Calculated properties

r²SCAN on HSE06 geometries run on hafnium oxide (HfO2) (Pca21, orthorhombic), Si_Hf-Mg_Hf associate, charge -3, spin 1/2, about C1 symmetry, nucleus: O with 1 Si at 1.67 Å, 1 Mg at 2.11 Å and 1 Hf at 2.14 Å, 1.67 Å from the atom with the most spin (remark: the electron may be partly the host's own; in a test radical the isotropic part was over 25% off the all-electron value) finished: isotropic part of the ¹⁷O hyperfine tensor = -44.5 MHz, ¹⁷O anisotropic hfi parameter (A∥ − a)/2 = -9.86 MHz
DD-PBE0 on HSE06 geometries run on α-alumina (R-3c, rhombohedral), O_i-Hf_Al associate, charge 0, spin 1/2, about C1 symmetry, nucleus: O with 2 O at 1.88 to 2.12 Å, 2 Al at 1.89 to 1.91 Å and 1 Hf at 2.08 Å, part of the defect, 1.88 Å from the atom with the most spin (remark: this charge is never the stable one) finished: isotropic part of the ¹⁷O hyperfine tensor = -122 MHz, ¹⁷O anisotropic hfi parameter (A∥ − a)/2 = -69.8 MHz, nuclear quadrupole coupling constant of ¹⁷O = -6.13 MHz, site spin magnetisation (Voronoi-cell integration) = 0.400 electrons